Compound, Space group, Functional, Atomic volume [Å3/atom]
intermetallic CoPt2, "P-62m, hexagonal", MACE-MPA-0 (machine-learned potential), 14.3
chromium zinc carbide (Cr2ZnC), "R-3m, rhombohedral", MACE-MPA-0 (machine-learned potential), 11.2